DFT results

bcc Ta(111) slab, t$_{film}$ = 4.7 Å by PBEsol → specific surface energy 3.03 J/m^2; vs measured: Ta (Im-3m): mean surface energy 2.5 J/m² (solid at melting point)